DFT results

crystal	system	method	remark	average ICOHP of the Br-W bonds for added Br coordinated to 3 W [eV]	avg. Br-W bond order from ICOBI, added Br on 3 W
Br adsorbed on clean W(110), coverage 4.7 nm⁻²	0.85 nm² cell	r²SCAN+rVV10	from a provisional projection	-1.97	0.31